With RPBE on rescaled rev-vdW-DF2 geometries, we obtain for Cl migration (outward) at ScSi(010) (Sc termination) (axes c < a < b, 1.7 Cl atoms/nm², from its most stable site 2.15 to 4.3 Å deep to that on the surface) (remark: not checked against measurements; metastable, as a structure with a displaced host atom lies over 1 eV lower; the saddle leads to a state with a displaced host atom; not the effective barrier, as the route passes a lower minimum that would trap the atom) an energy of the saddle point relative to the starting site (without zero-point energy) of 1.32 eV.